First-principles data

In-Zn-O in the amorphous phase (In:Zn at. ratio 1:5), H atom (neighbours Zn at 1.69 Å (which has 3 O), Zn at 1.76 Å (4 O); nearest O at 2.41 and 2.55 Å) at an O vacancy with one H 2.7 Å away (charge 0; as H on metal; the missing O was bonded to 1 In and 2 Zn; the metals nearest to the vacant site are In at 1.7 Å, Zn at 2.2 Å, Zn at 2.5 Å, Zn at 2.6 Å and Zn at 3.1 Å) by HSE06 on r²SCAN geometries (remark: a learned potential made the glass; this form is never the stable one in HSE06) → s-like net spin within the atom's PAW radius 0.015 electrons